GGA-PBEsol gives Ti2CrPt9 [P4/mmm] a cell parameter a of 3.887 Å, a length of lattice vector c of 11.67 Å, a volumetric mass density of 17.93 g/cm3, a mean nearest-neighbour (NN) spacing of 2.724 Å, a shortest Pt nearest-neighbour distance of 2.703 Å and a longest Pt bond length in the first coordination shell of 2.781 Å.